Simulation summary

When the (100) surface of FrK2NbO4 (I-42m) (16.2 Å film) is calculated with DFT (r2SCAN), the calculated VBM–CBM gap is 3.63 eV.
When the neutral point defect V_La in ZnLa2Ge (Fm-3m) (32-atom simulation cell) is calculated with vdW-DF2 (remark: doubtful: the average over energy may be far from the value at the Fermi level itself, and can even change the other way), the N(E) within ~0.4 eV of EF is 0.798 states/eV per atom.
When the (10-10) Al3Pd2PtZr3 surface (P-62m) (film thickness 11.9 Å) is calculated with DFT-PBEsol, the work function φ is 3.75 eV.
We ran WC on Al5Ni4Ru (C2/m) and found that its N(E) within ~0.2 eV of EF is 0.489 states/eV per atom.
We ran r2SCAN+D3(BJ)+SOC on the (110) surface of Sr5N2S2 (C2/m) (13.4 Å film) and found that its ionisation energy is 3.18 eV.
When S substituting for Br in YHBrI (P63mc) (1 in 8) is calculated with rVV10 (remark: doubtful), the total spin magnetic moment of the cell is 0.402 μB and the maximum local spin moment is 0.127 μB.
When Fe2LaSi (R3m) is calculated with hybrid DFT (HSE06) (remark: doubtful: it includes the strain energy of another functional's geometry), the formation energy from the elements is -0.08 eV/atom.
We ran DFT (r2SCAN) on the neutral point defect V_I (5-fold site) in MgLi2I4 (Cmmm) (42-atom simulation cell) and found that its total spin magnetic moment of the cell is 1 μB and its maximum local spin moment is 0.236 μB.
We ran DFT (LDA) on LiNa3C4N4 (Pm) (remark: doubtful: it includes the strain energy of another functional's geometry) and found that its formation energy from the elements is -0.13 eV/atom.
When Mg2SbAs3 (Cmc21) is calculated with DFT-PBEsol, the calculated VBM–CBM gap is 0.46 eV.
When an isolated sheet of VSe2 (P6_3/mmc) (4 ML) is calculated with DFT (LDA), the magnetization M is 0.13 μB/atom.
We ran optB86b-vdW on Ru2ScZr2Mg (I4mm) and found that its N(E) within ~0.4 eV of EF is 0.668 states/eV per atom.